ordered In$_{0.8}$Ga$_{0.2}$P in I$\bar{4}$m2, #119 by SevenNet-0 (machine-learned potential) -> lowest ω$_{opt}$(Γ) (< 0 if imaginary) 52.04 cm⁻¹
IrZn$_8$ in I4/mmm, #139 by DFT-PBEsol -> lowest ω$_{opt}$(Γ) (< 0 if imaginary) 86.87 cm⁻¹
BeSiSb2 in I-42d by SevenNet-l3i5+D3(BJ) (machine-learned potential) -> lowest ω$_{opt}$(Γ) (< 0 if imaginary) 84.83 cm⁻¹
V3Cr2 in I4/mmm by DFT-PBEsol -> lowest ω$_{opt}$(Γ) (< 0 if imaginary) 81.18 cm⁻¹
Mg3Pd2In in P4/mmm by DFT-PBEsol -> lowest ω$_{opt}$(Γ) (< 0 if imaginary) 58.94 cm⁻¹
Mg$_2$NiBr$_6$ in C2/m, #12 by PET-OMat-S+D3(BJ) (machine-learned potential) -> lowest ω$_{opt}$(Γ) (< 0 if imaginary) 61.29 cm⁻¹
CaHgI2 in R-3m by WC (remark: doubtful: it relaxed to a cell whose proportions differ from the given one's by over 8%) -> lowest ω$_{opt}$(Γ) (< 0 if imaginary) 25.67 cm⁻¹
LaCuO$_3$ in Pbcm, #57 by DFT-PBEsol -> lowest ω$_{opt}$(Γ) (< 0 if imaginary) 65.69 cm⁻¹
Ta$_2$Nb$_2$CN in P3m1, #156 by DFT-PBEsol -> lowest ω$_{opt}$(Γ) (< 0 if imaginary) 73.70 cm⁻¹
HgSn3SbP in P21/m by SevenNet-l3i5 (machine-learned potential) -> lowest ω$_{opt}$(Γ) (< 0 if imaginary) 13.19 cm⁻¹
RbKSe$_5$ in Cm, #8 by DFT-PBEsol -> lowest ω$_{opt}$(Γ) (< 0 if imaginary) 49.55 cm⁻¹
MgLaPt$_4$Al$_2$ in R$\bar{3}$m, #166 by PET-OMAD-S (machine-learned potential) -> lowest ω$_{opt}$(Γ) (< 0 if imaginary) 57.82 cm⁻¹